1. CaMgO$_{2}$ (calcium magnesium oxide) in R$\bar{3}$m: r2SCAN G 90 GPa, tensile modulus 221 GPa
2. Bi$_{4}$Mg$_{5}$Ba in P$\bar{3}$m1: Boltzmann equation in r2SCAN+rVV10 off-diagonal fraction κ$_{OD}$/κ$_{L}$ at 300 K (BTE, r2SCAN) 11.50 %, κ$_{L}$,max/κ$_{L}$,min (r2SCAN+vdW, 300 K) 1.07, vdW-corrected r2SCAN phonon thermal conductivity κ$_{ph}$ in the direction of poorest heat conduction at 300 K 1.15 W m-1 K-1, mean phonon Γ/ω (r2SCAN+vdW, 300 K) 5.4 %, Tr(κ$_{L}$)/3 at 300 K from DFT (r2SCAN) and the Boltzmann transport equation 1.17 W m-1 K-1
3. (101) Cu$_{3}$AsSe$_{2}$S$_{2}$ surface in C2: r2SCAN surface energy 0.30 J/m^2
4. BaSi2-type barium digermanide: r2SCAN (remark: without LO-TO splitting) highest optical phonon frequency at Γ 289 cm⁻¹
5. B20 manganese monosilicide in P2$_{1}$3: r2SCAN+DMFT at 600 K with a fixed double counting, paramagnetic, with an assumed rate for phonons paramagnetic-state electrical resistivity at 600 K from dynamical mean-field theory 173 μΩ-cm
6. Ti$_{4}$ZrSr$_{5}$O$_{15}$ in R$\bar{3}$m: the Bethe-Salpeter equation (on r2SCAN's bands) BSE-calculated electron–hole binding energy of the lowest-lying spin-singlet exciton 0.467 eV, exciton singlet–triplet splitting 25.3 meV
7. Zn$_{2}$HgMgSe$_{4}$ in I$\bar{4}$2m: r2SCAN+rVV10 lattice thermal conductivity along the a axis at 300 K from the Boltzmann transport equation with r2SCAN 2.58 W m-1 K-1, κ$_{L}$ along b at 300 K (r2SCAN, phonon BTE) 2.58 W m-1 K-1, r2SCAN BTE lattice thermal conductivity along c at 300 K 1.97 W m-1 K-1, thermal-conductivity-weighted median phonon mean free path at 300 K from r2SCAN BTE calculations 18.6 nm, average LTC at 300 K excluding isotope scattering, from r2SCAN Boltzmann transport calculations 2.43 W m-1 K-1, four-phonon (4ph) share of scattering among the phonons responsible for heat transport at 300 K from the Peierls–Boltzmann equation in r2SCAN 26.4 %
8. InBaSb in Pnma: r2SCAN+rVV10 V/N 36.1 Å^3/atom
9. Ga$_{8}$CoLi$_{2}$ in P4/mmm: r2SCAN degree of current spin polarization (negative when minority-spin dominated) 0.00 %, ω$_{p}$,min over all directions 5.00 eV, largest principal plasma frequency 6.95 eV, resistivity–mean free path product 11.4 10⁻¹⁶ Ω m², (ρλ)_min (best transport axis) 9.6 10⁻¹⁶ Ω m², product of bulk resistivity and mean free path along the least favourable axis 18.3 10⁻¹⁶ Ω m²
10. Ga$_{3}$Ti$_{5}$B in P6$_{3}$/mcm: r2SCAN formation energy from the elements -0.59 eV atom⁻¹
11. Co$_{2}$Fe$_{8}$Ge in C2/m: r2SCAN largest local moment 2.90 μB, magnetic polarization J 2.21 T, magnitude of the spin polarisation of the Fermi-level density of states 38 %, min(E$_{non}$-FM) − E$_{FM}$ 117 meV per magnetic atom
12. Y$_{3}$LaS$_{6}$ in R$\bar{3}$: DD-RSH-CAM with spin-orbit coupling calculated E$_{g}$ 3.96 eV